First-principles data

Within r2SCAN, a Si dangling bond (backed by two O and one Ge) near the interface of SiO2 on Ge(001) (1.1 Å into the amorphous SiO2 from interface 2, total charge 0, reaction: Si• + NH3 → Si-NH2 + H) (remark: one path at one site in one model; the bonds that change differ from those named; the released atom ends up bonded, not free; not checked against measurements) is found to have a TS energy referenced to the separated reactants, neutral dangling bond and gas-phase NH3 of 0.07 eV.